Calculated properties

epsilon-iron monosilicide by PET-MAD-S 1.6 (machine-learned potential) -> mean atomic volume 10.7 Å³ per atom